When a freestanding sheet of vanadium(III) oxide bromide (-0.75% biaxial strain in its plane) is calculated with r²SCAN, the maximum site-projected spin moment is 1.881 μB. When CoFe3Cs4F12 in R-3m is calculated with r²SCAN, the maximum site-projected spin moment is 3.770 μB. When In3FeLu2 in P63/mmc is calculated with GGA-PBE, the maximum site-projected spin moment is 2.350 μB. When Ti2FeCdO6 in Pmc21 is calculated with PBE+U, the maximum site-projected spin moment is 3.750 μB. We ran HSE06 on a freestanding sheet of MnCdCl4 (+3.6% biaxial strain in its plane) and found that its maximum site-projected spin moment is 4.571 μB. When Nb2Cr2Zn2O9 in P1 is calculated with r²SCAN, the maximum site-projected spin moment is 3.630 μB. When MnNa2C2O6 in P21/c is calculated with PBE+U, the maximum site-projected spin moment is 4.630 μB. We ran r²SCAN on Bi2Co2BaO8 in R-3 and found that its maximum site-projected spin moment is 2.690 μB. When Ni6LiNaGe4 in Immm is calculated with GGA-PBE, the maximum site-projected spin moment is 0.000 μB. When MnHgSSe in P3m1 (at 0.5 GPa) is calculated with GGA-PBE, the maximum site-projected spin moment is 4.795 μB. When MnCuTlN2 in P-4m2 is calculated with HSE06, the maximum site-projected spin moment is 3.126 μB. When spinel CdCr2Se4 in Fd-3m (-1% uniaxial strain along [111]) is calculated with r²SCAN, the maximum site-projected spin moment is 3.173 μB. We ran PBE+U on Ni3YB4O12 in R32 and found that its maximum site-projected spin moment is 1.640 μB. We ran GGA-PBE on Nb2Cr4Si5 in Ibam and found that its maximum site-projected spin moment is 0.310 μB. When MnP-type iron monoarsenide in Pnma is calculated with GGA-PBEsol, the maximum site-projected spin moment is 1.075 μB. In experiments on it, the ordered moment is 0.5 μB (MnP type, for Fe, double-helical magnetic order). When Al6InCu5Eu in Imm2 is calculated with PBE+U, the maximum site-projected spin moment is 6.690 μB.